First-principles data

Formula  Space group  Case  Method  Remark  Result  measured
K2Sn4SeS7  P1  +3% biaxial strain in the (010) plane  revPBE0  -  calculated band gap Eg 3.28 eV  -
Lu4CuIn3  P4/mmm  +2.4% biaxial strain in the (001) plane, other dimensions held  SG4  doubtful  density of states within about 0.2 eV of the Fermi energy 0.697 states/eV per atom  -
Al7N3As3Sb  Imm2  -  DFT (r2SCAN)  -  density of states within about 0.4 eV of the Fermi energy 0.109 states/eV per atom  -
Y2CoCrO6  R-3  with the lattice vectors of La2CoCrO6  DFT (PBEsol)  -  magnetic moment per atom 0.30 Bohr magnetons per atom  -
Ba3Al2O6  I4/mmm  -  DFT (PBEsol)  -  ΔHf -2.89 eV atom⁻¹  Ba3Al2O6 (Pa-3): formation enthalpy = -3522.5 kJ/mol (298 K)
LaNd2SnO  P4/mmm  (001)-plane biaxial strain: +2%, cell clamped out of plane  HISS  doubtful: the cells may be in different spin or electronic states, so their differences needn't come from the stated change  magnetic moment per atom 1.53 Bohr magnetons per atom  -
Co3Ni4  C2/m  -  DFT (r2SCAN)  -  ΔHf -0.01 eV atom⁻¹  -
body-centered cubic Nb  -  (110) in-plane biaxial strain of +1.6%  ADP (force field)  -  strain energy 6.147 meV atom⁻¹; mean in-plane normal stress in the tension-positive convention 3.377 GPa  -